First-principles data

At the r2SCAN-D4//ωB97X-D3(BJ) level, the gas-phase dissociative ionization e⁻ + SiF(NH2)2 → SiF(NH2)⁺ + NH2 + 2 e⁻ (remark: not checked against measurements) shows a thermodynamic threshold (T = 0 K) of 11.67 eV.
At the B2GP-PLYP-D3(BJ)//ωB97X-D3(BJ) level, the gas-phase ion-pair formation e⁻ + GaMe(NHtBu) → GaMe⁺ + NHtBu⁻ + e⁻ (remark: not checked against measurements) shows a thermodynamic threshold (T = 0 K) of 8.98 eV.
According to r2SCAN-D4//ωB97X-D3(BJ), the gas-phase dissociative ionization e⁻ + SH(NEtMe) → SH + NEtMe⁺ (rearranged) + 2 e⁻ (remark: not checked against measurements) has a thermodynamic threshold (T = 0 K) of 7.61 eV.
At the r2SCAN-D4//ωB97X-D3(BJ) level, the gas-phase ion-pair formation e⁻ + Ge(vinyl) → Ge⁺ + C2H3⁻ + e⁻ (remark: not checked against measurements) shows a thermodynamic threshold (T = 0 K) of 10.43 eV.